[r2SCAN+rVV10] one Pb atom on free-standing monolayer 1T-PtSe2 with one Se vacancy in the upper face, at the transition state for passing through: m_Hirshfeld(Pb) = 0.00 Bohr magnetons, total magnetization = 0.0 Bohr magnetons